Cr2ZnGe (chromium zinc germanide) [C2/m] by r2SCAN → calculated energy gap 0.00 eV
Ca4MgFe8O17 (calcium magnesium iron oxide) [C2] by r2SCAN+U → compression modulus 147 GPa
W4Tc intermetallic [I4/mmm] by r2SCAN → magnetic moment 0.00 Bohr magnetons per atom
Mn2Hf3MoN3 [Cmme] by r2SCAN → V/N 12.7 Å^3/atom
WOCl4 [I4] by r2SCAN+U+rVV10 → density 4.08 g/cc, energy relative to competing phases -35 meV atom⁻¹; vs measured: density 3.971 g/cm³ (tetragonal, X-ray density)
FeInHf2O6 [P21/c] by r2SCAN+U → maximum local moment m_max 3.29 μ_B, magnetization 0.00 T, energy of the lowest non-ferromagnetic order relative to the ferromagnetic state -69 meV per magnetic atom
CoPd2Te2 (cobalt palladium telluride) [Ibam] by r2SCAN → ΔEf -0.23 eV atom⁻¹
Ti9PbSi2C6 [P-3m1] by r2SCAN → magnetic moment 0.00 Bohr magnetons per atom
Ti2W3Pt intermetallic [P4/mmm] by r2SCAN → magnetic moment 0.00 Bohr magnetons per atom
AlVO4-type AlPO4 by r2SCAN, harmonic → softest optical mode frequency at the Γ point (r2SCAN, negative for an unstable mode) 113 cm^-1, r2SCAN maximum zone-center phonon frequency without the nonanalytic correction 1281 cm^-1, minimum r2SCAN phonon frequency at cell-doubling zone-boundary points (negative if imaginary) 81 cm^-1, r2SCAN imaginary soft-mode frequency (most negative value, 0 if none) 0 cm^-1, highest lattice vibrational frequency from the r2SCAN meta-GGA 1337 cm^-1, r²SCAN mean phonon frequency 556 cm^-1
Mn3AlN [Pm-3m] by r2SCAN → magnetic moment 0.00 Bohr magnetons per atom
AlB2P3 [Imm2] by AFQMC on cohesion (with the RPA's size correction) → E_coh (AFQMC) 4.76 eV atom⁻¹, fraction of the cohesive energy due to electron correlation 38 %
PO2 [P21/m] by HSE06 → calculated minimum direct energy gap 5.76 eV
SnVF4 [P63/mmc] by r2SCAN+U+rVV10 (remark: the magnetic order is undecided) → magnetic moment 0.00 Bohr magnetons per atom
Cm2CoB3 [P6/mmm] by r2SCAN → ΔEf -0.21 eV atom⁻¹
FeCrF7 [I4/m] by r2SCAN+U+rVV10 → ΔEf -2.60 eV atom⁻¹